Simulation summary

Compound, Symmetry, System, Theory, Remark, Net spin moment of the cell [μB], Largest spin moment on one atom [μB]
monoclinic ordered Hg0.25Zn0.75S, #6, "As_S defect (site 5 of 8), 1 in 16", r2SCAN+rVV10, "doubtful: the moment doesn't fit the electron count, so bands are partly filled on this k-mesh", 0.555, 0.145